gaseous Ru(CNMe)⁺, quartet, cation of: (methyl isocyanide)ruthenium by ωB97X-D3(BJ) -> Ru(center)–C(ligand) distance 1.991 Å
the product complex of the gas-phase ligand exchange Ru(C2H5)Cp(CO)2 + AlH(CH3)2 → RuHCp(CO)2 + Al(C2H5)(CH3)2, singlet by ωB97X-D3(BJ) -> length of the Ru–C bond that is cleaved in the reaction 4.00 Å, Mayer bond index of the Ru-C bond that the reaction cleaves 0.00, length of the Al–H bond that is cleaved in the reaction 1.95 Å, Mayer bond index of the Al-H bond that the reaction cleaves 0.18, distance between the Ru and H atoms that become bonded in the reaction 1.60 Å, Mayer bond order for the ruthenium–hydrogen bond established in the course of the reaction 0.69